With r²SCAN+SOC, we obtain for W substituting for Mo in V2MoAl in P42/mmc (25% W) a density of states within about 0.4 eV of the Fermi energy of 1.093 states/eV per atom.
With HSE06, we obtain for MnPd5As in P4/mmm a density of states within about 0.4 eV of the Fermi energy of 0.227 states/eV per atom, a spin polarization near EF of 22.55 % and a maximum atom-resolved spin moment of 4.546 μ_B.
With r²SCAN+D3(BJ), we obtain for Hf₄S₂Se₅Te in P3m1, No. 156 a density of states within about 0.4 eV of the Fermi energy of 0.136 states/eV per atom.
Calculations on Mo substituting for vanadium (Mo_V) in A15 V₃Pd (substitution level 1/24) with r²SCAN+SOC yield a density of states within about 0.4 eV of the Fermi energy of 1.259 states/eV per atom.
Calculations on a neutral N vacancy (V_N) in LaNi₂GeN in C2/c, No. 15 (cell size N_atoms = 30) with r²SCAN+rVV10 yield a density of states within about 0.4 eV of the Fermi energy of 0.577 states/eV per atom.
With WC, we obtain for Mo substituting for Hf in Hf2S in P63/mmc (1 in 16) a density of states within about 0.4 eV of the Fermi energy of 0.574 states/eV per atom.
With LDA, we obtain for Co substituting for Ni (Co_Ni) in HfNbNiSi₂ in C2/m, No. 12 (substitution level 1/6) a density of states within about 0.4 eV of the Fermi energy of 0.546 states/eV per atom.
With r2SCAN, we obtain for Zn substituting for Mn (Zn_Mn) in Hf₂MnFeIr₂Al₂ in P4̄m2, No. 115 (substitution level 1/4) a density of states within about 0.4 eV of the Fermi energy of 0.474 states/eV per atom, a spin polarization near EF of 14.89 %, a total spin moment per cell of 14.81 μ_B and a maximum atom-resolved spin moment of 3.957 μ_B.
Calculations on a neutral Sn vacancy (V_Sn) (site 1 of 5) in Sn₇Ge₂Si₇ in P2, No. 3 (cell size N_atoms = 32) with r2SCAN (remark: doubtful: a label or description may not fit the structure that was computed) yield a density of states within about 0.4 eV of the Fermi energy of 0.167 states/eV per atom.
Calculations on Pb substituting for Ga (Pb_Ga) in TiNbMoGa in P4mm, No. 99 (substitution level 1/8) with r²SCAN+SOC yield a density of states within about 0.4 eV of the Fermi energy of 0.486 states/eV per atom.
Calculations on a neutral Mg vacancy (V_Mg) in MgLaZnIn₂ in I4̄m2, No. 119 (cell size N_atoms = 25) with r²SCAN+SOC yield a density of states within about 0.4 eV of the Fermi energy of 0.416 states/eV per atom.
Calculations on TiAu₂Sn in P4/mmm, No. 123 with OFR2 yield a density of states within about 0.4 eV of the Fermi energy of 0.682 states/eV per atom.